Q: What does TASK on r2SCAN geometries give for InSb (F-43m) with Si on 3.12% of the In sites (4.5×10²⁰ cm⁻³) (periodic array of neutral dopants, at the undoped r2SCAN+rVV10 lattice, no spin-orbit coupling) (remark: not checked against measurements)?
A: The zone-folding-corrected Fermi velocity ratio v$_F$(doped)/v$_F$(undoped band) is 1.01, the fraction of spectral weight remaining in the unfolded band at the Fermi surface (FS) is 94 %, the Si-projected weight of the band at E$_F$ is 5.5 % and the pre-doping band weight on the replaced atom at E$_F$ is 1.5 %.

Q: What does TASK on r2SCAN geometries give for Hf-substituted In$_2$O$_3$ (Ia-3, 1.56% of In atoms replaced, dopant density 4.8×10²⁰ cm⁻³) (periodic array of neutral dopants, site beside 6 O, at the undoped r2SCAN lattice, site symmetry 2, no spin-orbit coupling) (remark: not checked against measurements; another form is close in energy, and other methods may prefer it)?
A: The zone-folding-corrected Fermi velocity ratio v$_F$(doped)/v$_F$(undoped band) is 0.99, the fraction of spectral weight remaining in the unfolded band at the Fermi surface (FS) is 99 %, the Hf-projected weight of the band at E$_F$ is 0.3 % and the pre-doping band weight on the replaced atom at E$_F$ is 0.9 %.

Q: What does DFT (r2SCAN) give for yttrium-doped P6₃mc ZnO with 1.39% substitution on the zinc sublattice (5.9×10²⁰ dopant atoms/cm³) (periodic array of neutral dopants, at the undoped r2SCAN lattice, no spin-orbit coupling) (remark: not checked against measurements)?
A: The zone-folding-corrected Fermi velocity ratio v$_F$(doped)/v$_F$(undoped band) is 1, the fraction of spectral weight remaining in the unfolded band at the Fermi surface (FS) is 98 %, the Y-projected weight of the band at E$_F$ is 0.7 % and the pre-doping band weight on the replaced atom at E$_F$ is 0.6 %.

Task: estimate the TASK on r2SCAN geometries result for tin-doped α-Ga$_2$O$_3$ (R-3c), 6.25% Ga-site substitution, 2.6×10²¹ cm⁻³ (periodic array of neutral dopants, at the undoped r2SCAN lattice, no spin-orbit coupling) (remark: not checked against measurements).
Answer: zone-folding-corrected Fermi velocity ratio v$_F$(doped)/v$_F$(undoped band) 0.95, fraction of spectral weight remaining in the unfolded band at the Fermi surface (FS) 71 %, Sn-projected weight of the band at E$_F$ 21 % and pre-doping band weight on the replaced atom at E$_F$ 3.3 %

Task: estimate the DFT (r2SCAN) result for MgZnO$_2$ in space group Pmc2₁ doped to 1.3×10²¹ cm⁻³ with Ge on the Mg sublattice (6.25% of sites) (ordered alloy, periodic array of neutral dopants, at the undoped r2SCAN lattice, no spin-orbit coupling) (remark: not checked against measurements).
Answer: doped-to-undoped conduction band velocity ratio at the filling level for one electron per dopant, corrected for supercell band folding 0.87, Bloch character of the unfolded conduction band at the filling level for one electron per dopant atom 80 %, Ge character of the CB (at E$_F$ for 1 e⁻ per dopant) 4.4 % and host CB weight on the substitution site before doping (at E$_F$ for one electron per dopant) 0.6 %

Task: estimate the LAK on r2SCAN+rVV10 geometries result for γ-InSe in space group R3m with Ge on 2% of its In sites, N(Ge) = 3.4×10²⁰ cm⁻³ (bulk layered crystal, periodic array of neutral dopants, site beside 3 Se and 1 In (in its layer's upper half, along z), at the undoped r2SCAN+rVV10 lattice, site symmetry 3m, no spin-orbit coupling) (remark: not checked against measurements; another form is close in energy, and other methods may prefer it).
Answer: doped-to-undoped conduction band velocity ratio at the filling level for one electron per dopant, corrected for supercell band folding 0.95, Bloch character of the unfolded conduction band at the filling level for one electron per dopant atom 95 %, Ge character of the CB (at E$_F$ for 1 e⁻ per dopant) 1.4 % and host CB weight on the substitution site before doping (at E$_F$ for one electron per dopant) 0.9 %

Q: What does LAK on r2SCAN+rVV10 geometries give for 2H-stacked WSe$_2$ (P63/mmc) in which tellurium substitutes for 2.08% of the selenium atoms (impurity density 6.7×10²⁰ cm⁻³) (bulk layered crystal, periodic array of neutral dopants, at the undoped r2SCAN+rVV10 lattice, no spin-orbit coupling) (remark: not checked against measurements)?
A: The doped-to-undoped conduction band velocity ratio at the filling level for one electron per dopant, corrected for supercell band folding is 1, the Bloch character of the unfolded conduction band at the filling level for one electron per dopant atom is 99 %, the Te character of the CB (at E$_F$ for 1 e⁻ per dopant) is 1.1 % and the host CB weight on the substitution site before doping (at E$_F$ for one electron per dopant) is 0.5 %.

Q: What does LAK on r2SCAN geometries give for bulk AlAs (F-43m) in which 1.56% of the arsenic sites are occupied by silicon (impurity density 3.4×10²⁰ cm⁻³) (periodic array of neutral dopants, at the undoped r2SCAN lattice, no spin-orbit coupling) (remark: not checked against measurements; its carriers are neither clearly free nor bound)?
A: The valence-band velocity renormalisation factor relative to the pristine band, unfolded, at one hole per dopant is 0.84, the surviving spectral weight of the unfolded band (VB, at the energy for 1 hole/dopant) is 64 %, the share of the band on Si in the valence band at the level that one hole per dopant would reach is 11 % and the share of the band on the replaced atom before doping, valence band, at the level that one hole per dopant would reach is 1.3 %.

Q: What does DFT (r2SCAN) give for bulk AlAs (F-43m) in which 1.56% of the arsenic sites are occupied by sulfur (impurity density 3.4×10²⁰ cm⁻³) (periodic array of neutral dopants, at the undoped r2SCAN lattice, no spin-orbit coupling) (remark: not checked against measurements)?
A: The zone-folding-corrected Fermi velocity ratio v$_F$(doped)/v$_F$(undoped band) is 0.99, the fraction of spectral weight remaining in the unfolded band at the Fermi surface (FS) is 96 %, the S-projected weight of the band at E$_F$ is 2.4 % and the pre-doping band weight on the replaced atom at E$_F$ is 0.7 %.

Q: What does LAK on r2SCAN geometries give for GaN (P63mc) with Ti on 2.78% of the Ga sites (1.2×10²¹ cm⁻³) (periodic array of neutral dopants, at the undoped r2SCAN lattice, site symmetry m, no spin-orbit coupling) (remark: not checked against measurements; another form is close in energy, and other methods may prefer it; dopant states pin the Fermi level, so the carrier count is an estimate)?
A: The doped-to-undoped conduction band velocity ratio at the filling level for one electron per dopant, corrected for supercell band folding is 0.95, the Bloch character of the unfolded conduction band at the filling level for one electron per dopant atom is 90 %, the Ti character of the CB (at E$_F$ for 1 e⁻ per dopant) is 6.8 % and the host CB weight on the substitution site before doping (at E$_F$ for one electron per dopant) is 1.0 %.

Task: estimate the LAK on r2SCAN geometries result for heavily Zn-doped 4H-SiC (P6_3mc) with 2.78% substitution on the C sublattice (1.3×10²¹ cm⁻³) (periodic array of neutral dopants, site beside 4 Si (hexagonal), at the undoped r2SCAN lattice, site symmetry 3m, no spin-orbit coupling) (remark: not checked against measurements; another form is close in energy, and other methods may prefer it).
Answer: valence-band velocity renormalisation factor relative to the pristine band, unfolded, at one hole per dopant 0.92, surviving spectral weight of the unfolded band (VB, at the energy for 1 hole/dopant) 76 %, share of the band on Zn in the valence band at the level that one hole per dopant would reach 0.4 % and share of the band on the replaced atom before doping, valence band, at the level that one hole per dopant would reach 2.1 %

Task: estimate the TASK on r2SCAN+rVV10 geometries result for γ-InSe in space group R3m with Br on 3.12% of its Se sites, N(Br) = 5.3×10²⁰ cm⁻³ (bulk layered crystal, periodic array of neutral dopants, site beside 3 In (in its layer's upper half, along z), at the undoped r2SCAN+rVV10 lattice, site symmetry 3m, no spin-orbit coupling) (remark: not checked against measurements; another form is close in energy, and other methods may prefer it).
Answer: zone-folding-corrected Fermi velocity ratio v$_F$(doped)/v$_F$(undoped band) 0.96, fraction of spectral weight remaining in the unfolded band at the Fermi surface (FS) 89 %, Br-projected weight of the band at E$_F$ 3.5 % and pre-doping band weight on the replaced atom at E$_F$ 1.1 %